amorphous SiO2 with 4.1 Si-CH3 groups/nm², C atom (in a molecule with no bond to the surface; bonded to 2 O and C) of intact adsorbed CF3COOH, areal coverage of 0.69 per square nanometer
functional: r2SCAN on r2SCAN+rVV10 geometries
remark: one small patch, and a learned potential made the glass
Bader charge of C (ground state): 1.75 e